Computed values

Within MACE-MPA-0 (machine-learned potential), cubic Ga$_{8}$PN$_{7}$ in No. 225 (remark: doubtful: the cell and its end members may not have kept one structure) is found to have a mixing enthalpy with respect to Fm$\bar{3}$m GaN and Fm$\bar{3}$m GaP of 140.0 meV/atom.